Simulation summary

ThNbC2 (Pnma), (001) surface
functional: r²SCAN+rVV10
E_surf: 2.3 J/m2

Sc2RuIr (Fm-3m), (110) surface
functional: r²SCAN
E_surf: 2.2 J/m2

(100)-oriented YMo₂SbO₉ surface (C2/c, #15)
functional: r²SCAN+rVV10
E_surf: 0.7 J/m2

(110)-oriented LiMg₃Ga₃ surface (Cmcm, #63)
functional: r²SCAN
E_surf: 0.7 J/m2

TiTa4Nb4 (I4/mmm), (101) surface
functional: r²SCAN
E_surf: 2.5 J/m2

(102)-oriented Sr₄CaSi₃ surface (I4/mcm, #140)
functional: r²SCAN
E_surf: 0.7 J/m2

(10-17)-oriented 9R Li surface (R-3m, #166)
functional: r²SCAN
E_surf: 0.5 J/m2

beta-SnS (Cmcm), (010) surface
functional: r²SCAN+rVV10
E_surf: 0.3 J/m2

(11-20)-oriented GaSn₂Bi surface (R3m, #160)
functional: r²SCAN+rVV10
E_surf: 0.7 J/m2

(131)-oriented WMo surface (Cmmm, #65)
functional: r²SCAN
E_surf: 3.4 J/m2

Cu2MgSiSeS3 (Cm), (001) surface
functional: r²SCAN+rVV10
E_surf: 0.6 J/m2

(100)-oriented Ti₃Sn₇O₂₀ surface (Cmmm, #65)
functional: r²SCAN
E_surf: 1.1 J/m2

(01-12)-oriented delafossite CuFeO₂ surface (R-3m, #166)
functional: r²SCAN+U
E_surf: 0.8 J/m2

HfTiN (Pmn21), (021) surface
functional: r²SCAN
E_surf: 2.1 J/m2

HgCd4S5 (R3m), (11-26) surface
functional: r²SCAN
remark: perhaps lowered by a distortion
E_surf: 0.6 J/m2

(211)-oriented Nb₅Ga₃ surface (I4/mcm, #140)
functional: PBEsol
E_surf: 2.5 J/m2